DFT results

orthorhombic Co-Pd-Cu compound CoPd5Cu6 (Immm) was studied in r2SCAN, where its Vzz(Co) equals -0.49 ×10²¹ V/m², its EFG asymmetry parameter η at the Co site equals 0.27, its magnitude of the Co quadrupole coupling constant equals 4.99 MHz and its frequency of the uppermost Co NQR line equals 1.06 MHz.
Within r²SCAN+rVV10, monoclinic barium aluminum arsenide Ba3Al2As4 (C2/c) is found to have a Vzz(Al) of -0.20 ×10²¹ V/m², an EFG asymmetry parameter η at the Al site of 0.45, a magnitude of the Al quadrupole coupling constant of 0.715 MHz and a frequency of the uppermost Al NQR line of 0.207 MHz.
Within r2SCAN, tetragonal Fe-Pd-Zn compound FePd2Zn (P4/mmm) is found to have a Vzz(Zn) of -1.71 ×10²¹ V/m², an EFG asymmetry parameter η at the Zn site of 0.00, a magnitude of the Zn quadrupole coupling constant of 5.05 MHz and a frequency of the uppermost Zn NQR line of 1.52 MHz.
monoclinic Sr-Au-Al compound Sr2Au2Al (C2/m) was studied in r2SCAN, where its Vzz(Al) equals 1.51 ×10²¹ V/m², its EFG asymmetry parameter η at the Al site equals 0.28, its magnitude of the Al quadrupole coupling constant equals 5.34 MHz and its frequency of the uppermost Al NQR line equals 1.58 MHz.